DFT results

* Rb2HgO2 in I4/mmm, (110) surface, 11.6 Å film: HSE VBM depth below vacuum 4.66 eV
* ordered W0.2Mo0.8Se2 in Cm, #8, freestanding sheet, 2-layer: HSEsol (remark: doubtful) VBM depth below vacuum 5.57 eV
* Cd4 Pb1 Te5 in Imm2, #44, (100)-oriented surface, film thickness 9.2 Å: HSE VBM depth below vacuum 5.34 eV
* F6 Pd1 Tl2 in P-3m1, #164, (10-10)-oriented surface, film thickness 10.2 Å: DFT-LDA VBM depth below vacuum 6.72 eV